Calculated properties

r2SCAN gives bytízite (Cu₃SbSe₃) a shear modulus G of 22 GPa and a modulus of elasticity of 58 GPa. r2SCAN predicts that a (10-2)-oriented surface of Ba₂ZnGa (P2₁/m, monoclinic) has a γ_surf of 0.45 J/m². r2SCAN gives KCu₂NbS₄ (Ama2, orthorhombic) a shear modulus G of 11 GPa and a modulus of elasticity of 29 GPa. r2SCAN predicts that CoGa₆Ge₂ (P-62m, hexagonal) (remark: with most of the surface rearranged) has a crystal elongation from the Wulff construction of 1, a flatness of the crystal's equilibrium form of 1.09, a Wulff-averaged surface energy of 0.529 J/m², a 5 nm particle formation energy of 0.141 eV atom⁻¹ and a Wulff shape sphericity Ψ of 0.95. RPBE gives a (111)-oriented surface of CrB-type YGe (slab: large) an energy of oxygen adsorption with the revised Perdew–Burke–Ernzerhof (RPBE) functional of -1.154 eV. r2SCAN gives Pt₅Cu (C2/m, monoclinic) a bulk modulus of 254 GPa. PET-MAD, on structures that it relaxed and DFT didn't gives a (010)-oriented surface of Pr₂Rh₅B₄ (Fmmm, orthorhombic) (remark: on (010), with the saddle 0.55 eV below the gas) an E_a(N₂(g) dissociative adsorption, MLIP//MLIP) of 0.00 eV. r2SCAN predicts that LiPd₂Ag₃ (Cmmm, orthorhombic) has a volume of 15.8 Å^3/atom. r²SCAN+U gives Tl₂Ni₃F₈ (C2/m, monoclinic) (remark: the magnetic order is undecided) a largest site-resolved magnetic moment of 1.74 μ_B, a saturation magnetization of 0.34 T and an E(lowest non-FM order) − E(FM) of 0.0 meV per magnetic atom. r²SCAN+rVV10 predicts that ZnAlBS4 (I-4) has a ρ of 2.97 g/cm^3, an E_hull (compound itself excluded from the hull) of 23 meV per atom and a cohesive energy per atom of 4.33 eV atom⁻¹. r2SCAN predicts that the (01-12) surface of SrTiO3 (R-3) has a γ_surf of 0.75 J/m². r2SCAN gives Hf₄TiN₄ (I4/m, tetragonal) a volume of 12.4 Å^3/atom. r²SCAN+rVV10 predicts that a (100)-oriented surface of Y₄CI₅ (C2/m, monoclinic) has a γ_surf of 0.19 J/m². the study of a defect (r²SCAN+rVV10, against HSE06's band edges) predicts that indium replacing silicon in Ag₂CdSiSe₃S (Cm, monoclinic) has a defect formation energy (DFE) with E_F at the center of the band gap, under defect-favoring growth conditions of 0.34 eV and a formation energy of the defect on its preferred site (Fermi level at midgap, most favourable chemical potentials) of 0.34 eV. r2SCAN gives Fe3Ni12Ge (P4/mmm) a shear modulus G of 103 GPa and a modulus of elasticity of 265 GPa. HSE06 predicts that BaIn2P2 (P63/mmc) has a calculated bandgap energy of 0.71 eV.